1. B2GaMo2 in Cmmm: r²SCAN modulus of rigidity 92 GPa, E-modulus 247 GPa
2. InGaS2 in R3m: r2SCAN+rVV10 modulus of rigidity 19 GPa
3. Ho2ScHfRe6Os2 in P3m1: r²SCAN modulus of rigidity 67 GPa, E-modulus 185 GPa
4. TaSiAs in P4/nmm: r²SCAN modulus of rigidity 106 GPa, E-modulus 260 GPa
5. N15V14 in R-3m: r²SCAN modulus of rigidity 261 GPa, E-modulus 627 GPa
6. La3CuON2 in P4/mmm: r²SCAN modulus of rigidity 65 GPa, E-modulus 166 GPa
7. ReSi12W5 in Cmmm: r²SCAN modulus of rigidity 193 GPa, E-modulus 455 GPa
8. KNa2Te in R3m: r2SCAN+rVV10 modulus of rigidity 5 GPa, E-modulus 13 GPa
9. MgCu3 in R3m: r²SCAN modulus of rigidity 46 GPa, E-modulus 121 GPa
10. CuAlSnGeN4 in I-4: r²SCAN modulus of rigidity 83 GPa, E-modulus 215 GPa
11. Ba3OZn in Pnma: r²SCAN modulus of rigidity 15 GPa, E-modulus 39 GPa
12. AlFIn2O4 in Pnma: r2SCAN+rVV10 modulus of rigidity 80 GPa, E-modulus 208 GPa
13. AlAsGaSb in R3m: r2SCAN+rVV10 modulus of rigidity 37 GPa, E-modulus 93 GPa
14. K12Hg2AsTe5 in R-3m: r2SCAN+rVV10 modulus of rigidity 6 GPa, E-modulus 17 GPa
15. HgO6TeTi in Pna21: r²SCAN modulus of rigidity 56 GPa, E-modulus 143 GPa
16. B12C2Mg in Imma: r²SCAN modulus of rigidity 227 GPa, E-modulus 514 GPa
17. VO(AsO4)·2H2O in Pc: r2SCAN+D4 modulus of rigidity 14 GPa, E-modulus 35 GPa
18. In7Pd16Th6 in Fm-3m: r²SCAN modulus of rigidity 35 GPa, E-modulus 96 GPa
19. B2Be2O5 in C2/c: r²SCAN modulus of rigidity 37 GPa, E-modulus 94 GPa
20. CsO3Ta in C2/m: r2SCAN+rVV10 modulus of rigidity 28 GPa, E-modulus 74 GPa
21. Au2HgSiTe4 in P-4: r2SCAN+rVV10 modulus of rigidity 7 GPa, E-modulus 20 GPa
22. AsBeInMgTe2 in P63mc: r2SCAN+rVV10 modulus of rigidity 24 GPa, E-modulus 62 GPa
23. Ba3O9PdRu2 in P63/mmc: r²SCAN modulus of rigidity 34 GPa, E-modulus 93 GPa
24. Na3GaSiO5 in Pna21: r²SCAN modulus of rigidity 35 GPa, E-modulus 90 GPa